First-principles data

When a neutral O vacancy in La2O (P4/mmm) (24-atom cell, La-rich) is calculated with r²SCAN, the defect formation energy is 0.64 eV. When an Ag-on-Cu substitution in NbMo4Pt2Cu (P-4m2, no. 115) (substituted fraction x = 1/4) is calculated with HSE, the average DOS within approximately ±0.4 eV of the Fermi level is 0.563 states/eV per atom. When Po6Bi5AsSe3 (Cm) is calculated with r2SCAN+D3(BJ), the mixing enthalpy with respect to R-3m Po2As2Se and R-3m Po2Bi2Se is 5.354 meV atom⁻¹. We ran GGA-PBEsol on a (311)-oriented CrIr3 surface (Pm-3m, no. 221) (4.6 Å thin film) and found that its computed Eg is 0.00 eV. We ran GGA-PBEsol on an As-on-Si substitution in Pt3Si (Pnma, no. 62) (substituted fraction x = 1/8) and found that its average DOS within approximately ±0.4 eV of the Fermi level is 0.315 states/eV per atom. When Cd2Hg2ZnSe3S2 (Cm, no. 8) is calculated with Stillinger-Weber (force field), the cell volume per atom is 25.6 Å3/atom. We ran WC on a (110)-oriented MnRhPtAl surface (F-43m, no. 216) (6.4 Å thin film) and found that its work function is 4.81 eV. We ran HSE on Ga substituting for Al in Ru3Al2B2 (Cmmm) (1 in 10) and found that its average DOS within approximately ±0.4 eV of the Fermi level is 0.235 states/eV per atom. When Rb2K2OBr2 (I4/mmm) is calculated with HISS, the average electron effective mass is 0.42 m_0. We ran r²SCAN on a neutral Ba vacancy (8-fold site) in Ba2Ti2O5 (P4/mmm) (36-atom cell) and found that its average DOS within approximately ±0.4 eV of the Fermi level is 0.382 states/eV per atom. We ran HSE on a (110)-oriented ZrTa2NbN4 surface (P4mm, no. 99) (4.4 Å thin film) and found that its work function is 2.72 eV. We ran GGA-PBEsol on Ni2AgAl3 (P3m1, no. 156) and found that its average DOS within approximately ±0.2 eV of the Fermi level is 0.432 states/eV per atom, its arithmetic mean of the Voigt and Reuss shear moduli is 47.56 GPa, its Young's modulus E in the Hill approximation is 127.0 GPa, its elastic stiffness constant C11 is 186.8 GPa, its elastic stiffness constant C12 is 106.6 GPa and its elastic stiffness constant C13 is 77.68 GPa. We ran PET-OMat-S (machine-learned potential) on a neutral Pt vacancy in Mn2FePt2Ni7 (Cmmm, no. 65) (supercell size: 24 atoms, reference: pure elements) and found that its defect formation energy is 2.35 eV. We ran HSE on a Nb-on-Ge substitution in LiNbO3-type zinc metagermanate (R3c, no. 161) (substituted fraction x = 1/8) and found that its computed largest gap near EF is 3.295 eV, its computed highest occupied to lowest unoccupied eigenvalue gap is 0.567 eV, its net magnetic moment of the simulation cell (spin only) is 1 μ_B and its maximum atom-resolved spin moment is 0.761 μ_B. When a (11-20)-oriented RbMoTeO6 surface (P312, no. 149) (5.3 Å thin film) is calculated with LDA (remark: doubtful: it includes the strain energy of another functional's geometry), the specific surface energy is 0.56 J m-2. We ran HSE on an Al-on-Nb substitution in cubic perovskite BaNbO3 (substituted fraction x = 1/7) and found that its average DOS within approximately ±0.4 eV of the Fermi level is 0.157 states/eV per atom. When a (0001) surface slab of Mn3Co (thickness ≈ 8 Å, Ni substituted for the outermost Co) is calculated with r²SCAN, the average DOS within approximately ±0.2 eV of the Fermi level is 0.992 states/eV per atom. We ran PET-OMat-S (machine-learned potential) on a neutral Si vacancy (9-fold site) in Co6ZrSi4 (P-6m2, no. 187) (supercell size: 33 atoms, reference: pure elements) and found that its defect formation energy is 4.05 eV. We ran r²SCAN on Ca2Ir4NiP3 (P-4m2) and found that its a-axis lattice constant is 4.065 Å and its cell parameter along the c axis is 9.640 Å. We ran HSE on Sn4Cd4S4TeSe3 (Fmm2, no. 42) and found that its computed Eg is 0.59 eV. We ran GGA-PBEsol on MnIr3 (P-6m2, no. 187) and found that its average DOS within approximately ±0.2 eV of the Fermi level is 0.862 states/eV per atom and its avg. Fermi velocity vF is 4.788 10⁵ m/s. When a neutral interstitial N atom in Sc6Ga2O (Fm-3m, no. 225) (calculated in a cell of 36 atoms) is calculated with HSE, the average DOS within approximately ±0.4 eV of the Fermi level is 0.735 states/eV per atom. We ran r²SCAN on a neutral Si-on-Pd antisite in Pd2Ni3GeSi3 (Amm2, no. 38) (supercell size: 36 atoms, reference: pure elements) and found that its defect formation energy is 1.99 eV. When a (100)-oriented Au5Ag2Al surface (Pbam, no. 55) (11.2 Å thin film) is calculated with r²SCAN (remark: doubtful), the average DOS within approximately ±0.2 eV of the Fermi level is 0.255 states/eV per atom. We ran HSE on the (100) surface of Ti2TaNi2Al5 (P4/mbm) (4.3 Å film) and found that its work function is 4.04 eV. We ran optPBE-vdW on BaCaZnP2 (Cmc2_1, no. 36) and found that its harmonic mean of the directional hole effective masses is 0.342 m_0. When Mg2NbIr (F-43m, no. 216) is calculated with N12, the computed lowest direct bandgap is 0.533 eV. We ran HSE on a neutral Sc vacancy (8-fold site) in Sc3Pt2Au (P4/mmm, no. 123) (supercell size: 24 atoms, reference: pure elements) (remark: doubtful: it includes the strain energy of another functional's geometry) and found that its defect formation energy is 3.06 eV. When In substituting for Ge in KGeCl3 (P21/m) (1 in 6) is calculated with HSE, the computed largest gap near EF is 2.075 eV, the computed highest occupied to lowest unoccupied eigenvalue gap is 1.487 eV, the net magnetic moment of the simulation cell (spin only) is 1 μ_B and the maximum atom-resolved spin moment is 0.265 μ_B. When a Se-on-P substitution in Al4PAsSb2 (Pmm2, no. 25) (substituted fraction x = 1/4) is calculated with HSE, the computed largest gap near EF is 1.122 eV and the computed highest occupied to lowest unoccupied eigenvalue gap is 0.000 eV. When RbO2Cl (Cmcm, no. 63) is calculated with SCAN+rVV10, the computed Eg is 3.08 eV. We ran HSE on a Ce-on-Ti substitution in Cu3Au-type TiPt3 (substituted fraction x = 1/8) and found that its average DOS within approximately ±0.4 eV of the Fermi level is 0.434 states/eV per atom.